Pu2SOF2 in P-4m2, #115, ordered P-4m2 structure with 33% unlike-atom pairs by HSE → magnetic moment 1.67 Bohr magnetons per atom
ThMn2Si2 in I4/mmm, #139, UUD spin structure by LDA → magnetic moment 0.22 Bohr magnetons per atom
Mn2BiSb3 in Fmm2, #42, in the Ti2BiSb3 lattice by GGA-PBEsol → magnetic moment 1.00 Bohr magnetons per atom
FeCoAl4O8 in F-43m, #216, in the CdCoAl4O8 lattice by GGA-PBEsol → magnetic moment 0.50 Bohr magnetons per atom
Ir3Co4 in R3m, #160, under uniaxial strain of +2% in the [1-100] direction, other dimensions fixed by HSE → magnetic moment 1.21 Bohr magnetons per atom
CaGdSeS in P4mm, #99 by GGA-PBEsol (remark: not the ground state) → magnetic moment 1.71 Bohr magnetons per atom
BaCo3O4 in Cmmm, #65 by r²SCAN → magnetic moment 0.57 Bohr magnetons per atom
CoAg2 in I4/mmm, #139 by WC → magnetic moment 0.58 Bohr magnetons per atom
MoMnAs in P4/nmm, +3% uniaxial strain along [100] by r²SCAN → magnetic moment 0.00 Bohr magnetons per atom
Cr3CP in Cmcm, #63, alternating spin-up and spin-down (100) planes by GGA-PBEsol → magnetic moment 0.00 Bohr magnetons per atom
MnPd in P4/mmm, #123, under uniaxial strain of +1.5% in the [001] direction, other dimensions fixed by GGA-PBEsol → magnetic moment 0.00 Bohr magnetons per atom
Fe2P2N3Br3 in P1, #1 by r²SCAN → magnetic moment 0.00 Bohr magnetons per atom
AgMnBi in P4/nmm by TASK → magnetic moment 0.00 Bohr magnetons per atom
CoAg2Ni6Cu6 in Fmm2, at 6 GPa by OFR2 → magnetic moment 0.31 Bohr magnetons per atom
TiCoPtZn in F-43m by GAM (remark: not the ground state) → magnetic moment 0.26 Bohr magnetons per atom
CrMnSe4 in C2/m by rVV10 → magnetic moment 0.87 Bohr magnetons per atom